Simulation summary

1. Sb$_2$WS$_6$ (Aea2, No. 41): PET-OMAD-S (machine-learned potential) minimum optical phonon frequency ω$_{min}$ at the Γ point (imaginary modes negative) -63.26 cm^-1
2. MgZnGe$_2$O$_6$ (R3, No. 146): r2SCAN minimum optical phonon frequency ω$_{min}$ at the Γ point (imaginary modes negative) 137.9 cm^-1